Simulation summary

- RuO2 (Pa-3): HSE06 spin contribution to the Ru magnetic moment 1.07 μB